Calculated properties

| crystal | symmetry | system | theory | computed smallest direct gap [eV] | lab value |
|---|---|---|---|---|---|
| trigonal sodium thorium phosphide Na2ThP2 | P-3m1, No. 164 | - | GGA-PBEsol | 1.565 | - |
| cubic aluminum vanadium oxide AlVO4 | F-43m, No. 216 | pressure: 6 GPa | HSE06 | 5.479 | - |
| rocksalt PbSe | Fm-3m, No. 225 | shear strain of +2.25% between the [110] and [001] directions | evGW@r²SCAN | 0.829 | unstrained PbSe (rocksalt, Fm-3m): smallest direct gap = 0.29 eV (300 K, direct) |
| ZrRu2Si | Fm-3m | -3% uniaxial strain along [001], other dimensions held | HSE06 | 0.758 | - |
| tetragonal ordered Hg0.5Zn0.5Te | P-4m2, No. 115 | - | HSE06 | 0.901 | - |
| monoclinic HOScSe | P2_1/m, No. 11 | - | GW (G0W0 from r²SCAN) | 3.531 | - |
| Al5Bi2As2Sb | R3m | - | rSCAN | 0.285 | - |
| orthorhombic yttrium scandium oxide YScO3 | Imma, No. 74 | - | vdW-DF3-opt1 | 3.626 | - |